First-principles data

Bi2LaAlO6 (R3); r²SCAN; excess enthalpy over a mechanical mixture of R3c BiAlO3 and R3c BiLaO3 118.4 meV per atom